Calculated properties

At the r2SCAN+rVV10 level, monolayer SnGeS2 in the SnS structure, Ge and S on top, Sn and S at the bottom (structure relaxed starting from a polar configuration) (remark: not checked against measurements) shows a length of the shortest Sn–S bond at the 5-coordinated Sn site of 2.58 Å, a longest Sn–S bond length (5-fold coordinated Sn) of 3.35 Å, a length of the shortest Ge–S bond at the 5-coordinated Ge site of 2.39 Å and a longest Ge–S bond length (5-fold coordinated Ge) of 3.49 Å.